Calculated properties

AlAs, under uniaxial strain of -1% in the [001] direction
functional: PBEsol
bulk modulus: 73 GPa
experiment: unstrained AlAs (zincblende, F-43m): bulk modulus = 77.9 GPa

Al2PN [P-4m2]
functional: LDA
bulk modulus: 130 GPa

ordered W0.75Mo0.25 [P4/mmm]
functional: PBEsol
bulk modulus: 313 GPa

Zn2HgSe2Te [P3m1]
functional: PBEsol
bulk modulus: 54 GPa